First-principles data

[HSE06 on r2SCAN+rVV10 geometries] wurtzite AlN alloyed with Ca and V at 16.7% and 8.33% of the cation sites, respectively, stress-free, one quasi-random Al36Ca8V4N48 cell, uniform polarization reversal through the layered hexagonal structure: calculated band gap (at the transition state) = 0.95 eV
[ωB97M-V//ωB97X-D3(BJ)] CH₂Cl + H channel of gas-phase CH₃Cl dissociation (remark: not checked against measurements): bond dissociation energy at 0 K = 4.19 eV
[r2SCAN+rVV10 on rescaled PBEsol geometries] ruthenium monoaluminide (Pm3̄m), (5 1̄ 1) facet, unreconstructed, vicinal to Al-ended (100), third lowest-energy edge termination in PBEsol at midway chemical potentials, whose least coordinated atom is Al with 7 neighbours, with 1 fewer Al atom per period than the crystal and its terraces would have (remark: not checked against measurements; run without spin, though a magnetic state lies lower): work function = 4.00 eV
[harmonic transition-state theory on rev-vdW-DF2] CH₂C(CH₂)CCH_ads → CH₂C(CH)CCH_ads + H_ads step on the Ru/Si-terminated surface of CsCl-type RuSi(110) (remark: this method missed its lab check on barriers): log10 of the forward rate constant in s⁻¹ (200 °C) = 6.7, log10 of the forward rate constant in s⁻¹ (300 °C) = 8.0, log10 of the forward rate constant in s⁻¹ (400 °C) = 8.9, log10 of the backward rate constant in s⁻¹ (300 °C, per site at unit coverages) = 9.5
[DD-RSH-CAM] normal spinel magnesium aluminium oxide, substitutional Ge impurity at the Al site (Ge_Al): distance from the Ge atom to its nearest neighbour, O (charge +1) = 1.88 Å, displacement of the Ge atom from the lattice site (charge +1) = 0.00 Å, distance from the Ge atom to its nearest neighbour, O (charge -1) = 2.19 Å, displacement of the Ge atom from the lattice site (charge -1) = 0.01 Å
[ωB97M-V/C-PCM//B3LYP-D4] water attack on Si(SiH₃)₂(OH)-H (a cluster analogue of silicon) with Si–H bond rupture in aqueous media, 3 further explicit waters, in pure water, associative path (remark: this method missed its lab check; the change with temperature is unreliable): log10 of the Eyring rate per bond in s⁻¹ (80 °C, in pure water) = -4.6, log10 of the Eyring rate per bond in s⁻¹ (160 °C, in pure water) = -2.9
[r2SCAN ΔSCF] rutile tin(IV) oxide (P4₂/mnm), N–H complex (N_O–Hᵢ), charge 0, atom: O with 3 Sn at 2.04 to 2.08 Å, 2.7 Å from the defect (remark: such values missed their lab check): core-level O 1s binding-energy shift (relative to the perfect crystal) = -0.16 eV, initial-state part of the O 1s shift (relative to the perfect crystal) = -0.13 eV, final-state (screening) part of the O 1s shift (relative to the perfect crystal) = -0.03 eV
[rev-vdW-DF2] Co(CH₃NC(CH₃)NCH₂) on the Al/Co-terminated CoAl(110) surface (remark: the program warned about an electronic state): net Bader charge on the adsorbate = -1.12 e, work function change on adsorption (one adsorbate per 0.91 nm²) = -1.65 eV, highest harmonic wavenumber of the adsorbate = 3074 cm-1
[RPBE at r2SCAN's lattice] beta-gallium sesquioxide, Fe–H complex (Fe_Ga–Hᵢ), charge +1, at a 6-fold site of Ga, Cs symmetry: bond length H-O (at the defect) = 1.063 Å, distance H···O (to the nearest acceptor that the defect's H faces) = 1.43 Å
[RPBE] supported Fe_5 cluster on bare TiN(100), unreacted with the surface (remark: the same calculation in r2SCAN+rVV10 missed its lab check; its magnetic state differs between methods): energy of the heaped or upright form less the flat-lying form = -0.80 eV
[DD-PBE0 on HSE06 geometries] alpha-quartz silicon(IV) oxide (P3₂21), substitutional Pb impurity at the Si site (Pb_Si), charge +1, spin 1/2, about C1 symmetry, nucleus: Si with 4 O at 1.60 to 1.64 Å, 3.35 Å from the atom with the most spin (remark: HSE06, which gave the structure, may spread the hole too far): net spin on the atom (in its Voronoi cell) = -0.001 electrons
[scalar-relativistic LDA] an isolated pair of neutral C and Ga atoms, lowest electronic state found, spin-unrestricted (remark: unlike r2SCAN's): net number of unpaired spins (1.5 Å apart) = 1